formula, system, functional, remark, result
a-Sc0.6Y0.4O1.5/4H-SiC gate stack, -, r²SCAN with hybrid band edges, a learned potential made the glass; this method failed a lab check: barrier for electrons, electron barrier 0.366 eV
I4/mmm In(001) on Pnma Ca2GeO4(100), -, r²SCAN+rVV10 with HSE06 band edges, this method failed a lab check: a barrier's change between two metals on one substrate, electron barrier 1.55 eV; hole barrier 3.90 eV
Sc3CoC4–AlSb (110) interface, -, r²SCAN with HSE06 band edges, this method failed its lab check, electron barrier 0.85 eV; hole barrier 0.72 eV
"Y5Si3–Si (100) interface, with Se segregation", -, r²SCAN with HSE06 band edges, this method failed its lab check, electron barrier 0.15 eV; hole barrier 0.97 eV
monolayer WSe2 on Ta2Se, -, r²SCAN+rVV10 with HSE06 band edges, "this method failed a lab check: a barrier's change between two contacts, against spectra", electron barrier 0.425 eV; hole barrier 1.324 eV
H as an interstitial at the interface of TiN(111) on 4H-SiC(0001), 3.05×10¹⁴ per cm², r2SCAN, the cell has a built-in field; an idealized interface; this method failed its lab check on Si and Ge, electron barrier 1.33 eV; hole barrier 1.27 eV
hexagonal WC (11-20) on orthorhombic Ag2O3 (010), -, r²SCAN+rVV10 with HSE06 band edges, this method failed a lab check: a barrier's change between two metals on one substrate, electron barrier 0.31 eV; hole barrier 1.40 eV
Cu3Au(111) on Si2N2O(110) (sinoite structure), -, r²SCAN+rVV10 with HSE06 band edges, -, electron barrier 4.11 eV